Calculated properties

WPd4, (001) film, about 8 Å thick, with Ag for the outermost Pd / rev-vdW-DF2 / work function 4.72 eV
monoclinic LaTiNbO6 in C2, #5, substitutional F impurity at the O site (site 2 of 6), 1 in 24 / SOGGA / computed widest gap near the Fermi level 3.033 eV / computed gap between filled and empty levels 0.388 eV
CoNbGe2 in P4/nmm / optPBE-vdW / density of states within about 0.4 eV of the Fermi level 0.654 states/eV per atom
Co2GeSi in R3 / r2SCAN / computed gap between filled and empty levels 0.000 eV
tetragonal ScAg2GaS4 in I-4, #82, substitutional Hg impurity at the Ga site, 1 in 5 / HSE06 / computed widest gap near the Fermi level 2.763 eV / computed gap between filled and empty levels 0.000 eV
tetragonal Sc2RuPd in P4/mmm, #123, substitutional Nb impurity at the Sc site, 1 in 16 / HSE06 / substitution energy 1.23 eV
Rh4SiP in R-3m, S substituting for P, 1 in 4 / r2SCAN+D3(BJ)-ATM / density of states within about 0.4 eV of the Fermi level 0.450 states/eV per atom
TiS2 in P63mc, sheet, 5 layers / optPBE-vdW / ionization energy 6.02 eV